[DFT-r2SCAN] Hf2ZrO [#9]: λ⟨ω²⟩ (r2SCAN) = 104 meV², logarithmic average phonon frequency ω_log in r2SCAN = 16.5 meV
[r2SCAN+U] Mn2O(BO3) [P21/c] (remark: without LO-TO splitting): highest-frequency Γ mode without LO–TO splitting = 1362 cm-1
[DFT-r2SCAN] Fe13Ge2 [P-1], (11-2) surface: E_surf = 2.15 J/m2
[Boltzmann equation in r2SCAN, with Hf's mass set to 47.9] HfS2 [#62], temperature: 300, mass of: Hf, mass: 47.9: orientation-averaged phonon thermal conductivity at 300 K from the Boltzmann transport equation using r²SCAN and a modified mass for one element = 3.33 W/(m K), largest principal value of the r2SCAN BTE lattice thermal conductivity tensor at 300 K with the mass of one element artificially altered = 4.30 W/(m K), smallest principal component of the lattice thermal conductivity tensor at 300 K from the Boltzmann transport equation with r²SCAN and a modified mass for one element = 2.47 W/(m K), r2SCAN-BTE phonon thermal conductivity anisotropy factor (highest/lowest direction) at 300 K after changing the atomic mass of one element = 1.74, orientationally averaged lattice thermal conductivity κ_l at 300 K with monoisotopic elements and mass substitution on one species (Peierls–Boltzmann equation, r2SCAN) = 3.34 W/(m K), mean relative phonon linewidth at 300 K (BTE, r2SCAN, one element's mass changed) = 2.80 %
[DFT-r2SCAN] Nb3P [#82]: total magnetic moment per atom = 0.00 μB per atom
[Boltzmann equation in r2SCAN] Zn3In2Te6 [#146]: coherence fraction κ_C/(κ_P + κ_C) at 300 K from r2SCAN BTE calculations = 2.31 %, ratio of κ_L in the most conductive direction to that in the least conductive at 300 K (Boltzmann transport, r²SCAN) = 1.01, smallest principal value of the lattice thermal conductivity tensor at 300 K from the Boltzmann transport equation with r²SCAN = 3.04 W/(m K), average relative linewidth ⟨Γ/ω⟩ at 300 K from the r2SCAN phonon Boltzmann equation = 1.53 %, lattice thermal conductivity (κ_xx + κ_yy + κ_zz)/3 at 300 K in r2SCAN = 3.06 W/(m K)
[DFT-r2SCAN] Ga2Al4O9 [C2/m]: total magnetic moment per atom = 0.00 μB per atom
[r2SCAN+U] Na2Ni3O5 [#2]: calculated bandgap = 0.06 eV
[r2SCAN+rVV10] Ag3SnTe3 [#148]: E_form = -0.11 eV per atom
[G0W0 with spin-orbit coupling] InAsSe [#12]: calculated bandgap = 0.80 eV
[DFT-r2SCAN] Sr3Al2Sn4 [#12]: bulk modulus B_0 = 41 GPa
[r2SCAN+rVV10] Li3Ir2In3 [#160]: average volume per atom = 16.2 Å3/atom